Calculated properties

MoWCo8Pt2 (Pmn21), 2 + 2 superlattice
functional: r2SCAN+rVV10
remark: doubtful
theoretical E<sub>gap</sub>: 0.0 eV

tetragonal ordered K<sub>0.5</sub>Na<sub>0.5</sub>NbO<sub>3</sub> (P4mm, tetragonal), 1 + 1 superlattice
functional: HSE06
theoretical E<sub>gap</sub>: 2.9 eV